Calculations on neutral Fᵢ in SrTiF₅ (space group #15) (periodic cell with 28 atoms) with AM05 yield a calculated max. energy gap near E_F of 4.706 eV and a calculated energy separation between the highest filled and lowest empty states of 0.000 eV.
With HSEsol, we obtain for a freestanding sheet of TaSnPtS₆ (space group #8) (1L) an electronic density of states near the Fermi level (within about 0.2 eV) of 0.280 states/eV per atom.
Calculations on PdAu₇ (space group #225) with r2SCAN+SOC yield an electronic density of states near the Fermi level (within about 0.4 eV) of 0.273 states/eV per atom.
With OFR2, we obtain for Pb_In (site 1 of 2) in In₂Ga₂SeTe₃ (space group #156) (1 out of 8) (remark: doubtful: it includes the strain energy of another functional's geometry) a substitution energy E_sub of 1.05 eV.
With optB88-vdW, we obtain for Ta₄Mo₃ (space group #166) an electronic density of states near the Fermi level (within about 0.4 eV) of 0.779 states/eV per atom.
With GGA-PBEsol, we obtain for the (10-10) surface of InBiO₂ (space group #194) (d_slab = 14.5 Å) an electronic density of states near the Fermi level (within about 0.2 eV) of 0.152 states/eV per atom.
With r2SCAN+D3(BJ), we obtain for H4CdCN2OCl2 (space group P-1) an a-axis lattice constant of 3.755 Å, a b-axis lattice constant of 8.072 Å and a length of lattice vector c of 9.697 Å.
With SevenNet-l3i5 (machine-learned potential), we obtain for the (100) surface of Hf₂ZrN (space group #65) (d_slab = 9.6 Å) a surface energy γ of 0.84 J/m2.
With r²SCAN, we obtain for a neutral Lu vacancy in KLuO2 (space group R-3m) (28-atom cell) a net spin magnetization integrated over the cell of 3 Bohr magnetons and a largest single-site spin moment (m_max) of 0.337 Bohr magnetons.
Calculations on the (010) surface of Ba₃Ga₂Ge₂ (space group #71) (d_slab = 7.5 Å) with WC yield an electronic density of states near the Fermi level (within about 0.2 eV) of 0.584 states/eV per atom.
Calculations on the (100) surface of TaW₅ (space group #12) (d_slab = 14.3 Å) with BEEF-vdW (remark: doubtful: it includes the strain energy of another functional's geometry) yield a surface energy γ of 4.21 J/m2.
With r²SCAN, we obtain for the (11-20) surface of Ca₂LuSbO₆ (space group #148) (d_slab = 11.4 Å) an IP of 5.92 eV.